Computed values

| Compound | Space group | System | Theory | Remark | Net moment [μB/atom] |
|---|---|---|---|---|---|
| MoSn₃Se₈ | - | nanosheet | DFT (r2SCAN) | not the ground state | 0.12 |
| MnAu3Al | P21/m | - | HISS | - | 0.90 |
| holmium polonide (HoPo) | I4/mmm | +3% biaxial strain in (001), no Poisson relaxation | HSE03 | doubtful: the cells may be in different spin or electronic states, so their differences needn't come from the stated change | 0.00 |
| C4H14Br2CoN2O6 | P21/c | on the lattice of C4H14Cl2CoN2O6 | hybrid DFT (HSE06) | - | 0.10 |
| TiScBr₆ | R3̄ | with the lattice vectors of TiGaBr₆ | DFT-PBEsol | - | 0.12 |
| CrIr₃ | Pm3̄m | [110]–[001] shear strain: +2.25% | DFT (r2SCAN) | - | 0.33 |
| Pd₇Co | I4/mmm | - | hybrid DFT (HSE06) | not the ground state | 0.22 |
| UPdSb2 | P4/nmm | - | MS-PBEl | - | 0.00 |
| FePdCu₂ | I4̄m2 | - | HSEsol | - | 0.87 |
| BaSrCrSnO₆ | F4̄3m | -3% biaxial strain parallel to (001) | MS0 | - | 0.20 |
| RuFe2AlC | P4/mmm | spins parallel | DFT (r2SCAN) | - | 0.75 |
| ScMn2In4 | I4/mmm | - | MS-B86bl | - | 0.96 |
| UPd₅Al₂ | I4/mmm | +1.5% biaxial strain parallel to (110) | PBEsol+SOC | - | 0.22 |
| PtNi8 | I4/mmm | - | DFT (LDA) | - | 0.59 |
| MnPt₃Ni₄ | P4/mmm | -0.5% biaxial strain parallel to (001) | HSE12s | not the ground state | 1.20 |
| PuIr₃B₂ | P6/mmm | - | HSE12s | - | 0.91 |